{"formula": "gaseous MoOCp(CO)(NO)", "xc": "ωB97M-V//ωB97X-D3(BJ)", "energy of the triplet relative to the singlet [kJ/mol]": 34.9}
{"formula": "NH-terminated TiN(111) (1 ML of NH on the sites of the next N layer)", "case": "O atom (bonded to H, and to Ti of the surface) of intact adsorbed OH, adsorbed at an areal density of 1.08/nm²", "xc": "RPBE ΔSCF on r2SCAN+rVV10 geometries", "remark": "its lab check passed, but had no case like this; an idealized termination; a bond of the surface opens", "core-level O 1s binding energy (from the Fermi level, calibrated to one measured line) [eV]": 532.20}
{"formula": "a-In–Ga–Zn–O with cation ratio In:Ga:Zn = 10:1:1", "case": "In atom (bonded to 6 O; to 5 O without the defect; 2.98 Å from the defect) at an O vacancy holding two H (charge +2; as one H on metal and a hydroxyl; the missing O was bonded to 3 In and 1 Ga; nearest metals Ga at 1.8 Å, In at 2.2 Å, In at 2.5 Å, In at 2.8 Å and In at 3.6 Å)", "xc": "LAK on r2SCAN geometries", "remark": "such values missed their lab check, which had only other elements; a learned potential made the glass; includes a lasting rearrangement of the glass; the sign means little, as η is near 1", "quadrupole coupling C_Q of ¹¹⁵In [MHz]": -200}
{"formula": "4H-SiC", "sg": "P6_3mc", "case": "vanadium on the Si site neighboring Sc on the Si site, kk configuration on Si sites, total magnetic moment 1 μ_B for q = -1 and 2 μ_B for q = -2", "xc": "DFT-HSE06", "remark": "the pair isn't bound at some charges", "mass-weighted displacement ΔQ between the charge states (-1/-2) [amu^½ Å]": 0.74, "largest displacement of an atom between the charge states (-1/-2) [Å]": 0.12}
{"formula": "gaseous NiCpH", "case": "name: (cyclopentadienyl)hydridonickel", "xc": "binary-encounter-Bethe (BEB) theory on G0W0 levels//ωB97X-D3(BJ)", "remark": "not checked against measurements", "total electron-impact ionization cross section at 70 eV [Å²]": 15.1, "total electron-impact ionization cross section at 100 eV [Å²]": 15.1, "total electron-impact ionization cross section at 200 eV [Å²]": 12.7, "total electron-impact ionization cross section at 500 eV [Å²]": 7.94, "total electron-impact ionization cross section at 1000 eV [Å²]": 4.98}
{"formula": "CH2CHCH* → CH2CCH* + H* on Al/Rh-terminated RhAl(110) with 5.9 preadsorbed Al(CH3) per nm²", "case": "surface cell area 1.01 nm²", "xc": "optB88-vdW//rev-vdW-DF2", "remark": "the same calculation in rev-vdW-DF2 missed its lab check on clean surfaces' barriers; the barrier may be far too high, as the path may not begin at the reactant's lowest pose; the layer rearranges into a higher form than its reference, and a lower one may exist; only an estimate, as no saddle converged", "energy of the transition state less that on the clean surface, both relative to the gas [eV]": 1.87}
{"formula": "substitutional Mg on the Ti site at the 180° domain wall lying in the (100) plane of tetragonal BaTiO3", "case": "a and b locked to those of SrTiO3, defect with q = -2 at (0.5, 0.5, 0.5) (non-polar parent cell, fractional), A_wall = 65 Å² per defect", "xc": "r2SCAN+rVV10", "remark": "not checked against measurements; the defect partly reverses its neighbours; uncorrected for its images' field, which can attract the wall", "binding energy to the wall (positive if they attract) [eV]": 0.033, "size of its energy difference between the two domains [eV]": 0.000}
{"formula": "wurtzite GaN", "sg": "P63mc", "case": "Cd on Ga's site next to Ge on Ga's site, charge +1, spin 1/2, about C1 symmetry, nucleus: Ga with 4 N at 1.93 to 1.97 Å, 5.16 Å from the atom with the most spin", "xc": "DFT-HSE06", "quadrupole coupling eQVzz/h of ⁶⁹Ga [MHz]": 4.19, "field-gradient asymmetry η": 0.32, "net spin on the atom (in its Voronoi cell) [electrons]": 0.002, "net s spin on the atom (in its PAW sphere) [electrons]": -0.001, "net p spin on the atom (in its PAW sphere) [electrons]": 0.002, "net d spin on the atom (in its PAW sphere) [electrons]": 0.002}
{"formula": "bixbyite-structure In2O3(111) surface hydroxylated with 3.4 bridge-bonded OH per nm²", "case": "reaction O-SnMe3* + H2O → O-SnMe2(OH)* + CH4 (co-reactant's ligand exchange; following O-H* + SnMe4 → O-SnMe3* + CH4; the grafted Sn is bonded to one O of the surface), 1.78 nm² surface cell", "xc": "transition-state theory on rev-vdW-DF2//r2SCAN+rVV10", "remark": "r2SCAN+rVV10 missed its lab check on barriers; a higher saddle may lie on the way; the barrier may be largely the molecule's release from another site", "log10 of the rate constant of crossing the barrier in s⁻¹ (from the adsorbed state, 400 °C)": -0.1}
{"formula": "α-Al2O3", "sg": "R-3c", "case": "Ga on Al's site next to a vacancy of O, charge -1, spin 1/2, about C1 symmetry, nucleus: O with 4 Al at 1.85 to 2.02 Å, 2.96 Å from the atom with the most spin", "xc": "PBEsol on HSE06 geometries", "isotropic ¹⁷O hyperfine coupling a [MHz]": -41.6, "axial ¹⁷O hyperfine coupling b (A∥ = a + 2b) [MHz]": -5.52, "quadrupole coupling eQVzz/h of ¹⁷O [MHz]": 2.51, "net spin on the atom (in its Voronoi cell) [electrons]": 0.044}
{"formula": "gaseous SiMeF2", "case": "name: difluoro(methyl)silicon", "xc": "G0W0@ωB97X-D3(BJ)//ωB97X-D3(BJ)", "remark": "not checked against measurements", "binding energy of occupied level 7 (counted from the highest, with levels of like energy grouped) [eV]": 15.8, "binding energy of occupied level 8 (counted from the highest, with levels of like energy grouped) [eV]": 16.5, "binding energy of occupied level 9 (counted from the highest, with levels of like energy grouped) [eV]": 16.7, "binding energy of occupied level 10 (counted from the highest, with levels of like energy grouped) [eV]": 17.5, "binding energy of occupied level 11 (counted from the highest, with levels of like energy grouped) [eV]": 19.2, "binding energy of occupied level 12 (counted from the highest, with levels of like energy grouped) [eV]": 23.5}
{"formula": "B at the coincidence interface of Rh(111) with Ti(0001)", "case": "one solute atom per 1.00 nm², matched at 16:13 surface cells, rotated by 13.9°, Ti strained by 1.6% and 1.6%", "xc": "RPBE", "remark": "the same calculation in r2SCAN missed its lab check; an idealized interface, with no sites tried inside the Ti; a lower structure may exist; a lower, rearranged form on a fracture surface isn't counted; the conductor would break within itself first", "Rice-Wang change in the work of separation per solute atom (negative if embrittling) (solute on the Rh fracture surface) [eV]": -0.05}
{"formula": "amorphous Ga-Zn oxide (Ga:Zn = 1:1)", "case": "Zn atom (bonded to 4 O; 3.35 Å from the defect) at interstitial H (charge -1; as a hydroxyl; nearest metals Ga at 2.5 Å, Ga at 2.6 Å, Zn at 2.6 Å, Zn at 2.9 Å and Zn at 3.4 Å)", "xc": "DFT-r2SCAN", "remark": "such values missed their lab check; a learned potential made the glass; metals trap two of the electrons; includes a lasting rearrangement of the glass", "quadrupole coupling C_Q of ⁶⁷Zn [MHz]": -10.1, "field-gradient asymmetry η": 0.28}
{"formula": "a-In–Ga–Zn–O with cation ratio In:Ga:Zn = 2:1:3", "case": "O atom (bonded to 1 In and 2 Ga; 3.34 Å from the defect) at an O vacancy holding one H (charge -1; as H on metal; the missing O was bonded to 3 In; nearest metals In at 2.1 Å, In at 2.6 Å, In at 2.6 Å, Ga at 2.6 Å and Ga at 3.1 Å)", "xc": "LAK on r2SCAN geometries", "remark": "such values missed their lab check; a learned potential made the glass; the structure isn't a minimum in HSE06; it may ionize in a larger cell; metals trap two of the electrons, and in HSE06 such forms are almost never as stable as charge +1", "quadrupole coupling C_Q of ¹⁷O [MHz]": 3.72}
{"formula": "Pt(111) surface with a 1/4 ML (2×2) oxygen overlayer in fcc hollow sites", "case": "C atom (in C5H5; bonded to H and 2 C, and to Pt of the surface; one of 3 alike) of the adsorbed product of the step RuCp2 → Ru(C5H5)* + C5H5*, adsorbed at an areal density of 0.94/nm²", "xc": "r2SCAN+rVV10", "remark": "the program warned about the relaxation's electronic state; the product may have lower forms", "bond length C-H [Å]": 1.10, "shortest bond length C-C [Å]": 1.50, "longest bond length C-C [Å]": 1.51, "bond length C-Pt (to the surface) [Å]": 2.08, "height above the adsorbate-free surface's top heavy atom [Å]": 0.9}
{"formula": "clean Ru(0001)", "case": "band of the up-and-down vibration of H bonded to three Ru (one mode per cell) at the reacting site after the step NH2* → NH* + H* (earlier: NH2 is adsorbed alone), cell area 1.0 nm²", "xc": "rev-vdW-DF2", "remark": "such values missed their lab check in r2SCAN+rVV10; the product may have lower forms", "harmonic wavenumber [cm-1]": 1174}
{"formula": "germanium (100) surface, initially bare with p(2×2) buckled dimers, with 0.8 × 10¹⁴ S atoms/cm² adsorbed", "case": "1.28 nm² surface cell", "xc": "RPBE//r2SCAN+rVV10", "remark": "r2SCAN+rVV10 missed its lab check on level shifts", "shift of the vacuum level from the unmodified surface (against the potential deep in the slab) [eV]": 0.24}
{"formula": "clean Co(0001)", "case": "surface Co atom (bonded to 9 Co, and to 2 C and Ru of the adsorbate; 0.1 Å above the adsorbate-free surface's top heavy atom) beside intact adsorbed tricarbonyl(1,3-cyclohexadiene)ruthenium, adsorbed at an areal density of 1.19/nm²", "xc": "r2SCAN+rVV10", "shortest bond length Co-Co [Å]": 2.41, "longest bond length Co-Co [Å]": 2.59, "bond length Co-C (to the adsorbate) [Å]": 2.06, "bond length Co-Ru (to the adsorbate) [Å]": 2.57}
{"formula": "an As vacancy with added 2 F near the interface of Al2O3 on As-terminated GaAs(001)", "case": "0.7 Å into the GaAs from interface 1, the upper As-terminated (001) face of GaAs against Al2O3", "xc": "DFT-HSE06", "remark": "one site in one model", "net spin moment (charge state 0) [μB]": 1, "largest Hirshfeld spin of one atom, on As (charge state 0) [μB]": 0.64}
{"formula": "LaCl3(s)", "sg": "P63/m", "case": "etch reaction LaCl3(s) + 2 CH3SH(g) → LaCl(SCH3)2(g) + 2 HCl(g)", "xc": "ωB97M-V//r2SCAN+rVV10", "remark": "only r2SCAN+rVV10 has a lab check's verdict", "overall reaction energy per atom removed [eV]": 5.57}
{"formula": "H interstitial near where Al2O3 meets the (110) face of In0.5Ga0.5As", "case": "0.2 Å into the amorphous Al2O3 from interface 2, the lower (110) face of In0.5Ga0.5As against Al2O3, bonded to 1 As at charge +1, bonded to 1 Al + 1 Ga at charge -1", "xc": "DFT-r2SCAN", "remark": "one site in one model; shallow levels aren't counted", "stable charge across the gap of In0.5Ga0.5As [e]": 1}
{"formula": "bare Rh(111)", "case": "ordered monolayer of the phosphonic acid C8H19O3P (R-PO(OH)2 → RPO3H* + ½ H2, R = octyl), 4.6 molecules per nm², 2 per cell", "xc": "optB88-vdW on rev-vdW-DF2 geometries", "remark": "not checked against measurements", "reaction energy per molecule (from the uncoated surface and the gas, negative if favourable) [eV]": -2.46}
{"formula": "gas-phase dissociative ionization e⁻ + CrO2(OH)(OiPr) → CrO2(OiPr) + OH⁺ + 2 e⁻", "xc": "ωB97M-V//ωB97X-D3(BJ)", "remark": "not checked against measurements; the double hybrid and the other functionals disagree", "thermochemical threshold energy at 0 K [eV]": 16.20}
{"formula": "a 2-atom Nb cluster on hydroxylated monoclinic HfO2(-111), with 2.3 terminal OH and 2.3 bridging OH per nm²", "case": "lowest form found, unreacted with the surface", "xc": "DFT-PBEsol", "remark": "the same calculation in r2SCAN+rVV10 missed its lab check; rests on an intact structure that is metastable against reacting with the surface; the program warned about an electronic state", "binding energy per atom against free atoms (positive if bound) [eV]": 4.54}